DFT results

compound & case & functional & remark & result \\
\hline
methylated amorphous SiO2 (a model of SiOCH), with 2.8 Si-CH3 and 1.4 OH per nm² & WF6 adsorbed, 1.45 nm² cell & transition-state theory on r²SCAN+rVV10 & not checked against measurements; one patch of a glass that a learned potential made; the slab may have a lower form & Arrhenius activation energy for molecular desorption (250 °C) 0.41 eV; log₁₀ of the Arrhenius prefactor for desorption of the intact molecule, in s⁻¹, at 250 °C 15.6; decadic logarithm of the molecular desorption rate constant in s⁻¹ at 150 °C 10.7; decadic logarithm of the molecular desorption rate constant in s⁻¹ at 250 °C 11.7; decadic logarithm of the molecular desorption rate constant in s⁻¹ at 350 °C 12.3; decadic logarithm of the molecular desorption rate constant in s⁻¹ at 450 °C 12.7 \\
a-Si3N4 with 4.3 NH2/nm² and 4.3 NH/nm² & thiophene adsorbed, cell footprint 1.16 nm² & transition-state theory on optB88-vdW//r²SCAN+rVV10 & not checked against measurements; one patch of a glass that a learned potential made; the slab has a lower form & Arrhenius activation energy for molecular desorption (250 °C) 0.51 eV; decadic logarithm of the molecular desorption rate constant in s⁻¹ at 150 °C 9.6; decadic logarithm of the molecular desorption rate constant in s⁻¹ at 250 °C 10.8; decadic logarithm of the molecular desorption rate constant in s⁻¹ at 350 °C 11.5; decadic logarithm of the molecular desorption rate constant in s⁻¹ at 450 °C 12.1 \\
OH-terminated amorphous HfO2 (6.7 OH nm⁻²) & benzenethiol adsorbed, cell footprint 1.19 nm² & transition-state theory on rev-vdW-DF2//r²SCAN+rVV10 & not checked against measurements; one patch of a glass that a learned potential made & Arrhenius activation energy for molecular desorption (250 °C) 0.78 eV; decadic logarithm of the molecular desorption rate constant in s⁻¹ at 150 °C 8.3; decadic logarithm of the molecular desorption rate constant in s⁻¹ at 250 °C 10.1; decadic logarithm of the molecular desorption rate constant in s⁻¹ at 350 °C 11.3; decadic logarithm of the molecular desorption rate constant in s⁻¹ at 450 °C 12.1 \\
bare W(110) & MoCl5 adsorbed on a full inhibitor layer of butylamine (bound by BuNH2 → C4H10N* + ½ H2; 6.1 per nm²), less one molecule per cell,, 1.48 nm² cell & transition-state theory on r²SCAN+rVV10 & not checked against measurements; it binds more strongly between the inhibitors; the adsorbed precursor is ionized, so this holds only at about one per cell; with estimated vibrations & Arrhenius activation energy for molecular desorption (400 °C) 1.71 eV; log₁₀ of the Arrhenius prefactor for desorption of the intact molecule, in s⁻¹, at 400 °C 16.8; decadic logarithm of the molecular desorption rate constant in s⁻¹ at 250 °C 0.3; decadic logarithm of the molecular desorption rate constant in s⁻¹ at 400 °C 4.0; decadic logarithm of the molecular desorption rate constant in s⁻¹ at 550 °C 6.3 \\